(1,3-cyclohexadiene)(p-cymene)ruthenium adsorbed on OH-terminated a-WO₃ (4.1 OH/nm²) as a model for tungsten native oxide (A = 1.46 nm², P = 10 Pa) was studied in transition-state theory on HSE06-D3(BJ)//r2SCAN+rVV10 (remark: not checked against measurements; an electron probably moves on adsorption; its electronic state is in doubt; one patch of a glass that a learned potential made; the adsorbed molecule is an ion), where its lg θ_eq for molecular adsorption at 250 °C, with no reactions considered equals -3.8.

An O atom (bonded to 2 In and 1 Zn; 3.36 Å from the defect) at an O vacancy holding one H (charge +1; as H on metal; the missing O was bonded to 1 In, 1 Ga and 2 Zn; nearest metals Zn at 1.8 Å, In at 2.2 Å, Zn at 2.3 Å, Zn at 3.0 Å and Ga at 3.1 Å) in amorphous InGaZnO₄ cooled from the melt at 3 K/ps was studied in r²SCAN (remark: such values missed their lab check; a learned potential made the glass), where its ¹⁷O quadrupolar coupling constant C_Q equals 4.35 MHz and its η_Q equals 0.47.

the reaction AlH(CH3)2Br* → AlH(CH3)2* + Br* on Al/Sc-terminated Al3Sc(111) was studied in harmonic transition-state theory on optB88-vdW//rev-vdW-DF2 (remark: the same calculation in rev-vdW-DF2 missed its lab check on barriers; no saddle, as the path falls straight to the products), where its lg(k_fwd/s⁻¹) at 200 °C equals 11.1, its lg(k_fwd/s⁻¹) at 300 °C equals 11.2, its lg(k_fwd/s⁻¹) at 400 °C equals 11.3 and its log10 of the reverse rate coefficient in s⁻¹ per surface site at 300 °C, for unit coverages of the reacting species equals 10.1.

the SiHBr₂(a) → SiBr₂(a) + H(a) step on the C49-TiSi₂(021) slab terminated by Si (bulk cell with a < c < b) was studied in harmonic transition-state theory on rev-vdW-DF2 (remark: this method missed its lab check on barriers), where its lg(k_fwd/s⁻¹) at 200 °C equals 9.3, its lg(k_fwd/s⁻¹) at 300 °C equals 10.0, its lg(k_fwd/s⁻¹) at 400 °C equals 10.5 and its log10 of the reverse rate coefficient in s⁻¹ per surface site at 300 °C, for unit coverages of the reacting species equals 7.4.

Within PBEsol, the [11̄0] symmetric tilt grain boundary Σ11(332) in fcc-Ag (remark: the same calculation in r2SCAN missed its lab check) is found to have a γ_GB of 0.530 J/m^2.

Within r²SCAN, Y_Ti substitutional defect in amorphous Ti₄₂C₁₇N₄₁ (average over sites) (remark: not checked against measurements; a learned potential made the glass; some hops end in hardly any well; sites were chosen for an easy hop of the host's atom) is found to have a ΔE‡ for the hop into a neighboring Ti vacancy of 0.68 eV.

The reaction [C5H7O2]* + Ru(tmm)(CO)3 → [C5H7O2]Ru(tmm)(CO)2* + CO (Ru(tmm)(CO)3 = tricarbonyl(trimethylenemethane)ruthenium) at a full inhibitor layer of acetylacetone (enol) (bound by Hacac → C5H7O2* + ½ H2; 3.4 per nm²), less one molecule per cell, on clean TiN(100) (surface cell area 1.78 nm²) was studied in r2SCAN+rVV10 (remark: not checked against measurements; a structure isn't fully relaxed; from a constrained structure, not a true saddle), where its E_TS relative to the separated reactants equals 1.93 eV.

The band of the antisymmetric deformation of GeH3 bonded to Ge (mixed with the antisymmetric deformation of GeH3 bonded to Si; 3 modes per cell) at the reacting site after the step Ge2H6(g) → GeH3* + GeH3* (at neighbouring atoms of two dimers in one row (bare Si and bare Ge)) on Si(001)-(2×1):H surface (termination intact outside the sites involved) (2.4 nm² surface cell) was studied in rev-vdW-DF2 (remark: not checked against measurements; the product may have lower forms), where its IR intensity per cell with the field normal to the surface equals 2.6 km/mol.

One impact of a neutral 50 eV Ar atom on NH₂- and NH-terminated a-Si₃N₄ (rearranged structure) (projectile launched perpendicular to the surface, aimed to miss nitrogen 4.2 Å deep by 1.12 Å and silicon 5.2 Å deep by 0.41 Å, 0 K substrate, depths taken from the highest host atom, negative above it) was studied in r2SCAN molecular dynamics (remark: one trajectory, not a mean; a learned potential made the glass), where its kinetic energy carried by the projectile 26.2 fs into the trajectory equals 42.10 eV, its kinetic energy carried by the projectile 31 fs into the trajectory equals 31.03 eV, its kinetic energy carried by the projectile 36.7 fs into the trajectory equals 15.92 eV, its kinetic energy carried by the projectile 59.3 fs into the trajectory equals 5.31 eV, its kinetic energy carried by the projectile 186.7 fs into the trajectory equals 0.47 eV and its kinetic energy carried by the projectile 312.6 fs into the trajectory equals 2.53 eV.

calcium-doped tetragonal ZrO₂ (space group P42/nmc) with Ca on 9.38% of its cation sites and compensating vacancies on 4.69% of its O sites (zero pressure, one Zr₂₉Ca₃O₆₁ SQS) was studied in r2SCAN+rVV10, where its average volume per cation equals 33.70 Å3.

An ordered monolayer of the phosphonic acid C12H27O3P (R-PO(OH)2 → RPO3* + H2, R = dodecyl) on clean Mo(110) (packing density 3.58 molecules/nm², 1 per supercell) was studied in rev-vdW-DF2 (remark: not checked against measurements), where its reaction energy per molecule relative to the uncoated surface and gas-phase molecules (negative = favorable) equals -4.26 eV, its monolayer formation energy per unit area from the uncoated surface and the gas (negative if favourable) equals -15.2 eV/nm² and its work function Φ of the uncoated substrate equals 4.86 eV.

Within DD-r2SCAN, aluminum-site osmium (Os_{Al}) in α-aluminum oxide (total magnetization (μB): 3 for q = +2, 2 for q = +1) is found to have a mass-weighted displacement ΔQ between charge states +2 and +1 of 0.98 amu^½ Å and a largest atomic displacement between the +2 and +1 charge states of 0.09 Å.